{"formula": "CuPdPtCo", "sg": "P4mm", "case": "spin spiral, turn angle 120°", "xc": "AM05", "magnetic moment [μB per atom]": 0.00}
{"formula": "RbKMnF6", "sg": "F-43m", "case": "spins parallel", "xc": "WC", "magnetic moment [μB per atom]": 0.33}
{"formula": "Mn2CrGeS6", "sg": "R3", "case": "+4.5% uniaxial strain along [0001], other dimensions held", "xc": "HISS", "magnetic moment [μB per atom]": 1.07}
{"formula": "MnSrSb2", "sg": "P4/nmm", "case": "under biaxial strain of +1.5% in the (001) plane", "xc": "DFT (LDA)", "magnetic moment [μB per atom]": 0.00}